Computed values

the (100) orthorhombic GeSi5 surface (Imm2, no. 44) (5.8 Å film, hydrogen-capped) was studied in r2SCAN, where its IP equals 4.95 eV.

A sheet of monoclinic Hf2Zr2S5Se3 (Cm, no. 8) (1 layer) was studied in PBE+D3(BJ), where its IP equals 5.85 eV.

Within r2SCAN+rVV10, a sheet of Sn3PbO4 (remark: doubtful) is found to have an IP of 5.78 eV.

The (010) surface of Na5LiC6 (Imm2) (18.2 Å film) was studied in PBEsol, where its IP equals 4.69 eV.

Within PBE, a (100)-oriented surface of tetragonal ZrSiO4 (zirconium(IV) silicate) (I-4m2, no. 119) (3.7 Å film) is found to have an IP of 7.43 eV.

the (110) zinc-blende cadmium monosulfide surface (F-43m, no. 216) (6.2 Å film) was studied in PW91, where its IP equals 5.89 eV. Experimentally, CdS (phase not stated) has an ionisation energy of 6.7 eV (single crystal, (110) face, 1x1 surface).

Within WC, the (010) surface of ZnBi (Pbca) (4.1 Å film) is found to have an IP of 4.22 eV.

Within r2SCAN+D3(BJ)-ATM, a (010)-oriented surface of monoclinic LaTaO4 (lanthanum orthotantalate) (P2/c, no. 13) (17.0 Å film) is found to have an IP of 7.04 eV.

Within PBE, the (001) tetragonal NaGdO2 surface (I4_1/amd, no. 141) (10.6 Å film) is found to have an IP of 3.88 eV.

the (11-20) rhombohedral ZnSnAsSb surface (R3m, no. 160) (8.5 Å film) was studied in PW91, where its IP equals 4.63 eV.

Within r2SCAN+rVV10, the (11-20) CuPt-ordered Ga0.5Al0.5As surface (R3m, no. 160) (4.0 Å film) is found to have an IP of 5.71 eV.

Within HSE06@PBE, a sheet of paraguanajuatite (dibismuth triselenide) (2 layers) is found to have an IP of 5.78 eV.